Formula	Symmetry	Case	Functional	Result
Sr$_3$CoC$_3$N$_3$	P6$_3$/m, #176	-	HSE06 + SOC	σ$_a$/τ (undoped, 900 K) 0.00044 ×10¹⁸ per Ω m s; σ$_{cc}$/τ at zero doping and T = 900 K 0.00030 ×10¹⁸ per Ω m s
Bi$_2$SmO$_4$Cl	P4/mmm, #123	electrons	r2SCAN + SOC	600 K Seebeck coefficient when doped to 1e+18 carriers per cubic centimeter -444 uV/K; 600 K Seebeck coefficient when doped to 1e+19 carriers per cubic centimeter -251 uV/K; 600 K Seebeck coefficient when doped to 1e+20 carriers per cubic centimeter -93 uV/K